Computed values

Formula, Symmetry, Method, Remark, Result
Ti4WMn5, P4/mmm, r2SCAN meta-GGA, "metallic, and in good metals electrons carry most of the heat", bulk modulus divided by modulus of rigidity 1.79; speed of sound (longitudinal) 5.78 km s⁻¹; shear wave velocity 3.27 km s⁻¹; mean sound speed 3.64 km s⁻¹; ΘD 456 K; minimum lattice contribution to the thermal conductivity 1.2 W/mK
Tl2TcClF5, I4mm, HSE06 hybrid DFT, -, calculated band-gap energy 3.88 eV
VMo7, P4/mmm, r2SCAN meta-GGA, -, V 3d PDOS at EF (states/eV/V atom) 0.59; Mo 4d PDOS at EF (states/eV/Mo atom) 0.38
MgPdF6, P-31c, r2SCAN meta-GGA, -, valence-band separation Ev1 − Ev2 0.06 eV
Sr2TaMoO6, Fm-3m, r2SCAN+U, -, magnitude of the spin contribution to the molybdenum magnetic moment in the presence of SOC 1.60 Bohr magnetons
NaIn2UI6, R3, r2SCAN+U shifted to the HSE06 gap, -, direct optical absorption onset E_onset at 1 μm⁻¹ 2.96 eV; calculated absorption onset energy minus bandgap 0.11 eV; direct optical absorption onset E_onset at 10 μm⁻¹ 3.24 eV; coefficient of direct absorption for 589 nm light 0.00 per μm; ideal solar cell efficiency for a 0.5 μm thick absorber with direct absorption only 4.3 %
C14H24Cl12MnN8Nb6, Fm-3m, r2SCAN+rVV10, -, electron effective mass 23.00 m0
AuAmBr6, C2/m, HSE06 hybrid DFT, -, calculated smallest direct gap 1.26 eV
La2Rh4In3, Cmce, r2SCAN meta-GGA, -, "Drude plasma frequency 2.14 eV; rms electron group velocity at EF 3.00 ×10⁵ m/s; product of electrical resistivity ρ and carrier mean free path λ 35.0 ×10⁻¹⁶ Ω m²; ωp,min 1.98 eV; maximum Drude plasma frequency 2.39 eV; electrical resistivity times electron mean free path (ρ·λ) for transport along the best axis 30.1 ×10⁻¹⁶ Ω m²"
EuCoGe3, I4mm, r2SCAN meta-GGA, -, resistivity–mean free path product along the worst axis 24.2 ×10⁻¹⁶ Ω m²
Zn2(SeO3)F2, Pnma, r2SCAN meta-GGA, -, a-axis electron effective mass 2.1 m0; electron effective mass along b 3.0 m0; me*[001] 4.9 m0
LaAsO3, P21/c, r2SCAN meta-GGA, -, energy above the convex hull 0.0 meV per atom; E_coh per atom 5.73 eV atom⁻¹; volumetric mass density 5.74 g/cm³
AgZnAl2, R3m, r2SCAN meta-GGA, -, unscreened Drude plasma energy 7.07 eV; smallest principal Drude plasma energy ħω_p 6.83 eV; energy of the lowest plasmon mode 12.79 eV; plasmonic quality factor −ε1/ε2 at 633 nm 1.2; solar absorptance αs (opaque) 18 %; daylight transmission at 10 nm thickness 11 %
KAg2AlF6, R-3, r2SCAN meta-GGA, -, r2SCAN gap without SOC 3.02 eV
V(BF4)2, C2/m, r2SCAN+U+rVV10, -, conduction-band density-of-states effective mass 28 m0; CB effective density of states at 300 K 3.8e+21 cm^-3; ΔE to next CB (same spin) 0.14 eV; energy separation to the opposite-spin conduction band minimum 0.93 eV; mh 49 m0; density-of-states mass md* for holes 15 m0
Np3AmO8, R-3m, r2SCAN meta-GGA, -, magnitude of the spin contribution to the americium magnetic moment in the presence of SOC 4.94 Bohr magnetons; net spin magnetic moment including spin–orbit interaction 13.46 μB per formula unit
Pd2PtCu4, Immm, r2SCAN meta-GGA, -, "Drude plasma frequency 5.10 eV; rms electron group velocity at EF 6.23 ×10⁵ m/s; product of electrical resistivity ρ and carrier mean free path λ 12.6 ×10⁻¹⁶ Ω m²; ωp,min 4.26 eV; maximum Drude plasma frequency 6.34 eV; electrical resistivity times electron mean free path (ρ·λ) for transport along the best axis 8.43 ×10⁻¹⁶ Ω m²"
Ta3WSeS7, R3m, r2SCAN+rVV10, -, resistivity–mean free path product along the worst axis 498 ×10⁻¹⁶ Ω m²; current spin polarization 12 %
Ca3CuAu6Ge4, Imm2, r2SCAN meta-GGA, -, stiffness matrix element C11 147 GPa; stiffness matrix element C12 62.3 GPa; stiffness matrix element C13 83.3 GPa; stiffness matrix element C22 108 GPa; stiffness matrix element C23 69.1 GPa; stiffness matrix element C33 105 GPa
Fe3Co2Pt4, C2/m, r2SCAN meta-GGA, -, μ0M 1.40 T; spin polarization P at the Fermi energy -47 %
RbCu(SeO4)2, C2/m, r2SCAN meta-GGA, -, avg. Bader charge (Rb) 0.93 e; avg. Bader charge (Cu) 1.38 e; avg. Bader charge (Se) 2.92 e; avg. Bader charge (O) -1.02 e
YMoN3, Pmc21, HSE06 hybrid DFT, -, calculated band-gap energy 1.89 eV
C18H20N2Se2, P-1, r2SCAN+rVV10, -, hole mass mh at 8° off the b-axis 0.77 m0; m* of holes at 8° from the normal to (100) 1.7 m0; valence-band hole effective mass at an angle of 3° to the reciprocal axis c* 10 m0
C16H12Cl2HgN4O2, P-1, r2SCAN+rVV10, -, valence-band separation Ev1 − Ev2 0.04 eV